formula	symmetry	case	theory	result
SrVP2O8	C2/m, monoclinic	-	PBEsol+DMFT	highest long-lived on-site d-electron moment in the paramagnetic (PM) phase 0.999 Bohr magnetons; largest instantaneous d-shell magnetic moment 1.526 Bohr magnetons
Ta5Mo	P-3m1	-	PBEsol+DMFT	highest long-lived on-site d-electron moment in the paramagnetic (PM) phase 0.040 Bohr magnetons; largest instantaneous d-shell magnetic moment 1.735 Bohr magnetons; mass enhancement m*/m 1.012
MgNi2	Fd-3m, cubic	point defect Co_Ni, 1 out of 16	PBEsol+DMFT	highest long-lived on-site d-electron moment in the paramagnetic (PM) phase 0.649 Bohr magnetons; largest instantaneous d-shell magnetic moment 1.509 Bohr magnetons
HfRhNi2	P4/mmm, tetragonal	-	PBEsol+DMFT	highest long-lived on-site d-electron moment in the paramagnetic (PM) phase 0.151 Bohr magnetons; largest instantaneous d-shell magnetic moment 1.189 Bohr magnetons
LaCo2BP	I4mm	-	PBEsol+DMFT	highest long-lived on-site d-electron moment in the paramagnetic (PM) phase 0.114 Bohr magnetons; largest instantaneous d-shell magnetic moment 1.402 Bohr magnetons
RbMnSe2	I-4m2, tetragonal	-	PBEsol+DMFT	highest long-lived on-site d-electron moment in the paramagnetic (PM) phase 3.742 Bohr magnetons; largest instantaneous d-shell magnetic moment 3.915 Bohr magnetons
Mn4Co8ZnIn3	Pm-3m, cubic	-	PBEsol+DMFT	highest long-lived on-site d-electron moment in the paramagnetic (PM) phase 3.543 Bohr magnetons; largest instantaneous d-shell magnetic moment 3.695 Bohr magnetons
FeCo2Ni4	Cm, monoclinic	-	PBEsol+DMFT	highest long-lived on-site d-electron moment in the paramagnetic (PM) phase 1.934 Bohr magnetons; largest instantaneous d-shell magnetic moment 2.442 Bohr magnetons
FeCoAl2	P4/mmm, tetragonal	-	PBEsol+DMFT	highest long-lived on-site d-electron moment in the paramagnetic (PM) phase 0.485 Bohr magnetons; largest instantaneous d-shell magnetic moment 1.670 Bohr magnetons
hexagonal perovskite barium nickelate	-	point defect Sc_Ba, 1 out of 6	PBEsol+DMFT	highest long-lived on-site d-electron moment in the paramagnetic (PM) phase 0.967 Bohr magnetons; largest instantaneous d-shell magnetic moment 1.334 Bohr magnetons
CsCl-type VRu	-	point defect Fe_V, doped with 25% iron	PBEsol+DMFT	highest long-lived on-site d-electron moment in the paramagnetic (PM) phase 2.381 Bohr magnetons; largest instantaneous d-shell magnetic moment 2.690 Bohr magnetons
Ba2NiF6	-	(0001) film, about 9 Å thick (on the ordered crystal's own axes), with Pb for the outermost Ba	PBEsol+DMFT	highest long-lived on-site d-electron moment in the paramagnetic (PM) phase 1.922 Bohr magnetons; largest instantaneous d-shell magnetic moment 1.942 Bohr magnetons